formula, space group, system, method, remark, result
ordered Hf₀.₅Zr₀.₅O₂, "Cmmm, orthorhombic", Li-on-Zr substitution, r2SCAN with HSE06 band edges + a polaron self-interaction correction, -, ZPL (e⁻ capture at q = -2) 4.10 eV; reorganization energy for electron capture by the q = -2 defect 1.55 eV; mean phonon energy ħω for electron capture at q = -2 54 meV; lower-bound estimate of the Huang–Rhys parameter S for electron trapping in charge state -2 28.8; classical electron capture barrier for charge state -2 1.05 eV; emission bandwidth at 300 K for electron capture by a center of charge -2 0.77 eV
alpha-aluminum(III) oxide, -, "interstitial W, charge +2, spin 1, about S6 symmetry, nucleus: Al with 6 O at 1.81 to 2.00 Å, 2.89 Å from the atom with the most spin, mean of 6 alike", HSE06, the isotropic part lacks core polarization, isotropic component of the aluminum-27 hyperfine interaction 4.82 MHz; ²⁷Al anisotropic hyperfine constant b (A∥ = a + 2b) 0.69 MHz
Si dangling bond back-bonded to two C and one O near the SiO₂/3C-SiC(001) interface, -, "0.8 Å into the 3C-SiC from interface 1, total charge 0, reaction: Si• + H2O → Si-OH + H", RPBE, "one path at one site in one model; the bonds that change differ from those named; a higher saddle may be missing; more than one step, with one saddle converged; not checked against measurements", "Ea,fwd 2.56 eV"
elemental silicon (Si), -, "substitutional Se atom paired with a substitutional Pt atom, charge 0, spin 1, about C3v symmetry, nucleus: Se with 3 Si at 2.42 Å and 1 Pt at 2.50 Å, part of the defect, 2.5 Å from the atom with the most spin", PBEsol on HSE06 geometries, the ground state is unsure; a mean over unlike nuclei or directions; not a gapped ground state in this method; sensitive to the k-mesh, ∫(ρ↑ − ρ↓) dV over the atom's Voronoi cell 0.047 electrons
a-Ga-Zn-O (cation ratio Ga:Zn = 5:1), -, "O atom (bonded to 2 Ga; 2.30 Å from the defect) at an O vacancy holding one H (charge +1; as H on metal; the missing O was bonded to 3 Ga; nearest metals Ga at 1.8 Å, Ga at 2.1 Å, Ga at 2.9 Å, Ga at 3.1 Å and Ga at 3.7 Å)", r2SCAN, "not checked against measurements; a learned potential made the glass; includes a lasting rearrangement of the glass; without the cell's charged background, about 0.2 eV higher per unit of positive charge; with the core hole its sign may differ", O 1s XPS binding energy shift (initial-state approximation) referenced to the mean of all O sites in the defect-free film -0.68 eV; initial-state O 1s core-level shift (CLS) from the same atom's binding energy in the pristine structure 0.29 eV
cubic diamond (carbon), -, "C self-interstitial paired with a substitutional Mg atom, charge -1, spin 1/2, about Cs symmetry, nucleus: C with 4 C at 1.34 to 1.51 Å, part of the defect, 1.34 Å from the atom with the most spin", PBEsol on HSE06 geometries, -, isotropic HFCC for ¹³C -18.9 MHz; dipolar ¹³C hyperfine coupling constant T (A∥ = a_iso + 2T) -2.20 MHz; ∫(ρ↑ − ρ↓) dV over the atom's Voronoi cell 0.009 electrons
tantalum monophosphide (TaP), "I4₁md, tetragonal", "freestanding 1.14-nm-thick (001)-oriented thin film, asymmetric slab of 8 atomic layers, ordered O adlayer (9 atoms/nm²) on the Ta-terminated top surface", PBEsol on rescaled r2SCAN geometries, this method missed its lab check on elements' work functions, average work function of the top and bottom surfaces 5.35 eV
amorphous In-Ga-Zn oxide (In:Ga:Zn = 1:2:1), -, "Ga atom (with a share of the trapped electrons; neighbours O at 1.89, 1.93 and 1.98 Å; nearest metal In at 2.60 Å; 2.78 Å from the defect) at interstitial H (charge -1; as a hydroxyl; nearest metals Zn at 2.3 Å, Zn at 2.4 Å, Zn at 2.6 Å, Ga at 2.8 Å and Ga at 3.5 Å)", r2SCAN, "a learned potential made the glass; metals trap two of the electrons, and in HSE06 such forms are almost never as stable as charge +1; includes a lasting rearrangement of the glass", additional s electron count in the atom's sphere compared with its defect-free value 0.10
α-quartz silicon(IV) oxide, -, "interstitial K paired with a Ge-on-Si substitution, charge 0, spin 1/2, about C1 symmetry, nucleus: Ge with 4 O at 1.83 to 1.90 Å, part of the defect and with the most spin", DD-PBE0 on HSE06 geometries, this charge is never the stable one, ⁷³Ge quadrupolar coupling constant -43.8 MHz; ∫(ρ↑ − ρ↓) dV over the atom's Voronoi cell 0.520 electrons
ZnTe (F-43m) with In replacing 1.56% of the Zn atoms (2.8×10²⁰ cm⁻³), -, "periodic doping, neutral charge state, lattice vectors held at pristine r2SCAN+rVV10 values, SOC off", LAK on r2SCAN geometries, not checked against measurements, "valence-band shift ΔEv relative to the undoped crystal, aligned at the host cores 0.001 eV; Bloch spectral weight of the VB edge 99 %; In-projected weight of the valence-band edge 0.2 %; VBM spin splitting (minority − majority) 0.006 eV; host-core-aligned shift of the conduction band minimum (CBM) with doping -0.019 eV; Bloch spectral weight of the CB edge 68 %"
Zr₂Al₂O₇ with an amorphous structure, -, "reaction Zr-O + NH3 → Zr-NH2 + H-O of one molecule with one Zr-O bond, one reaction site selected for a low transition state, bond length 2.17 Å, 7 O on the attacked Zr, 1 Al and 2 Zr on the leaving O, angles to that bond at O of 99° and 138°", transition-state theory on r2SCAN+rVV10, "not checked against measurements; a learned potential made the glass; the search is unsure in glasses with a metal; rough, as the saddle's unstable mode wasn't resolved; the attacked bond doesn't fully break; no tunnelling or back reaction", "log10(k/s⁻¹) at 400 °C, with the molecule already next to the bond 4.4; log10 per-bond rate (s⁻¹, equilibrated with 1 bar of gas, 400 °C) -3.3; log10(k/s⁻¹) at 900 °C, with the molecule already next to the bond 8.1; log10 per-bond rate (s⁻¹, equilibrated with 1 bar of gas, 900 °C) 0.2"
Mn in bcc Mo (at the Σ13 (510)[001] STGB), -, "substituted for Mo, areal solute concentration 1.32 atoms/nm²", LDA + Landauer transport, the same calculation in r2SCAN missed its lab check on pure metals' clean boundaries; the functionals differ widely on the added resistance; what a magnetic solute adds depends strongly on the functional; the functionals differ on the solute's moment; may not be converged; its magnetic state is unsure, spin-up resistance-area product 1.11 fΩ m²; specific resistance for spin-down electrons 1.11 fΩ m²
a-Ga-Zn-O (cation ratio Ga:Zn = 2:1), -, "Ga atom (neighbours O at 1.94, 1.95, 1.99 and 2.06 Å; H at 1.61 Å; nearest metal Ga at 2.77 Å; 1.61 Å from the defect) at interstitial H (charge -1; as H on metal; nearest metals Ga at 1.6 Å, Zn at 2.1 Å, Ga at 2.3 Å, Ga at 2.9 Å and Ga at 3.1 Å)", r2SCAN, "not checked against measurements; a learned potential made the glass; usually not the lowest form at this charge; includes a lasting rearrangement of the glass; without the cell's charged background, about 0.2 eV higher per unit of positive charge; with the core hole its sign may differ", Ga 1s XPS binding energy shift (initial-state approximation) referenced to the mean of all Ga sites in the defect-free film -0.30 eV; initial-state Ga 1s core-level shift (CLS) from the same atom's binding energy in the pristine structure -0.04 eV
β-trisilicon tetranitride, -, "Pd-on-Si substitution, charge -2, spin 1, about Cs symmetry, nucleus: N with 3 Si at 1.73 to 1.77 Å, 3.11 Å from the atom with the most spin", HSE06, -, a_iso(¹⁴N) 3.37 MHz; nitrogen-14 anisotropic hyperfine parameter (A∥ − a)/2 0.59 MHz; e²Qq/h (¹⁴N) -2.32 MHz; EFG asymmetry parameter η 0.24; ∫(ρ↑ − ρ↓) dV over the atom's Voronoi cell 0.023 electrons; site-projected net spin of s character (PAW sphere) 0.002 electrons
a-In-Ga-O (cation ratio In:Ga = 2:1), -, "In atom (bonded to 5 O and 1 H; to 6 O without the defect; 2.02 Å from the defect) at an O vacancy holding one H (charge +1; as H on metal; the missing O was bonded to 3 In and 1 Ga; nearest metals In at 2.2 Å, In at 2.2 Å, In at 2.2 Å, Ga at 2.3 Å and Ga at 4.0 Å)", HSE06 on r2SCAN geometries, "such values missed their lab check, which had only other elements; a learned potential made the glass", ¹¹⁵In NQCC (C_Q) 148 MHz
aluminium nitride (AlN), -, "Si-on-Al substitution paired with a C-on-N substitution, charge +1, spin 1/2, about Cs symmetry, nucleus: Al with 4 N at 1.88 to 1.93 Å, 4.81 Å from the atom with the most spin", HSE06, the isotropic part lacks core polarization, isotropic component of the aluminum-27 hyperfine interaction 3.32 MHz; ²⁷Al anisotropic hyperfine constant b (A∥ = a + 2b) 1.55 MHz
CoSi2, Fm-3m, "cleavage through a sheet of interstitial C in the (111) plane, fluorite-type structure, 2.05 C per nm² or 1 per 4 primitive cells of the plane, neutral cell, cut between atomic planes 1.53 Å apart, with Si outermost on both sides", RPBE on rescaled r2SCAN geometries, not checked against measurements, "change in the work of rigid separation from the pure host value, per carbon atom -0.35 eV; σ_max of the rigid traction–separation curve (estimated at the r²SCAN peak position) 24.7 GPa; relative shift of the maximum traction from the pure-crystal value, estimated at the opening of maximum traction in r2SCAN -1.9 %"
Al(CH₃)₃ adsorbed on the PF₃-precovered Al-terminated RuAl(100) surface (1.9 PF₃/nm²), -, slab cell with a surface area of 1.07 nm², optB88-vdW//rev-vdW-DF2, the same calculation in rev-vdW-DF2 missed its lab check on clean surfaces; an adsorbed state may be short-lived, adsorption energy (negative values indicate binding) -1.77 eV; shift in adsorption energy vs. the clean surface (positive if weaker) -0.30 eV
Al3Sc, Pm-3m, "L12 structure, under a constant hydrostatic pressure of 4 GPa, in tension along [111], other stresses relaxed, stress and strain counted from the hydrostatic state", r2SCAN, -, volume change at 1% tensile strain 0.7 %; volume change at 2.5% tensile strain 1.7 %; volume change at 5% tensile strain 3.5 %; volume change at 7.5% tensile strain 5.4 %; volume change at 10% tensile strain 7.4 %; volume change at 12.5% tensile strain 9.6 %
near-interface oxygen vacancy in the a-Al₂O₃/SnO(001) stack, -, "interface 2, 6.1 Å into a-Al₂O₃, site CN = 3 (Al), εF at VBM of SnO, μ set by the O₂ molecule", HISS, one site in one model; not checked against measurements, E^f (q = +1) 6.07 eV
Si2CN4, Aea2, Ta on C's site, G0W0@r2SCAN + r2SCAN relaxation energies, "spin-orbit coupling matters here, and is left out; less sure for a partly filled d or f shell; an unsure finite-size correction; the carriers may be the host's own; a charge may not be stable; the host's gap may be too narrow; not converged with the cell's size; not checked against measurements", trap level Et − Ev (-3/-2) 5.01 eV
Ir(111)-(2×2) with 0.25 ML of O in fcc sites, -, "Cl atom (bonded to Ir of the surface; one of 3 alike) of reacted SnCl4 (split into ClSn (on Ir) and 3 × Cl (on Ir)), adsorption density 0.98 nm⁻²", RPBE ΔSCF on r2SCAN+rVV10 geometries, not checked against measurements; other products may be lower, Cl 2p3/2 binding energy shift relative to Cl bonded to Sn in gas-phase SnCl₄ (work function of the adsorbate-free surface added) -3.28 eV
OsAl, "Pm3̄m, cubic", Fe-on-Al substitution, PBEsol on r2SCAN geometries, not checked against measurements, heat of solution of iron (references: bulk Fe and bulk Al) 0.97 eV
aqueous cleavage of the Si-B bond of SiH2(OH)-BH3⁻ (a cluster model of boron-doped silicon) by HF with H3O⁺, -, "3 additional explicit water molecules, 1 M preassociated etchant, direct pathway without adduct formation", r2SCAN-D4/SMD//B3LYP-D4, this method missed its lab check, "relative Gibbs energy of the pre-reactive complex (25 °C, separated reactants as zero) 7.0 kJ/mol; free energy of TS1 (H transfer) relative to isolated reactants at 25 °C 49.8 kJ/mol; ΔG of the pre-cleavage intermediate measured from the separated reactants at 25 °C -15.3 kJ/mol; Gibbs energy of the second transition state relative to the separated reactants (Si-F forms, Si-B breaks and 2 H transfers, 25 °C) -1.5 kJ/mol; relative Gibbs energy of the post-reaction complex (25 °C, separated reactants as zero) -99.2 kJ/mol"